Simulation summary

With optB88-vdW on rev-vdW-DF2 geometries, we obtain for an ordered monolayer of the carboxylic acid C13H23F3O2 (R-COOH → RCOO* + ½ H2, R = 12,12,12-trifluorododecyl) on bare Cu(111) (4.55 molecules per nm², 1 per cell) (remark: not checked against measurements; noisy by about 0.05 eV) a bare-surface work function Φ_0 of 5.09 eV.